{"formula": "AlGa₂Sb₃", "sg": "Cm", "case": "Cm order", "xc": "PBEsol", "energy relative to the Cc order [meV/atom]": -0.133}
{"formula": "Nb2AsP", "sg": "P1", "xc": "PBEsol", "energy relative to the Cc order [meV/atom]": 2.300}
{"formula": "SnSi₂Ge₃", "sg": "Cm", "case": "Imm2 order", "xc": "MACE-MPA-0 (machine-learned potential)", "energy relative to the Cc order [meV/atom]": -1.094}